| Compound | Space group | Case | Method | Volume [Å³ per atom] |
|---|---|---|---|---|
| VTi2Si3C6 | P3m1 | at 6 GPa | r2SCAN meta-GGA | 11.1 |
| Ba2RhPdSn4 | Amm2 | at 3 GPa | r2SCAN meta-GGA | 26.0 |
| Ga2TeSe | P63mc | - | MACE-MPA-0+D3(BJ) (machine-learned potential) | 27.1 |
| C16H24Br4CuN2 | C2 | - | HSE06+D3 | 11.3 |